First-principles data

Compound; Symmetry; Case; Functional; off-centre shift of phosphorus relative to its lattice site [Å]
copper; Fm-3m, no. 225; O_i–P_Cu defect pair, separated by 3.24 Å, 3 host atoms adjacent to both, 6 Cu around O, 108-site supercell; r2SCAN; 0.19